First-principles data

compound, case, theory, "d_min(H–Rh), adsorbate H to surface Rh [Å]"
H adatom on Rh(111) precovered with 6.0 O atoms per nm², 1.01 nm² cell, rev-vdW-DF2, 1.82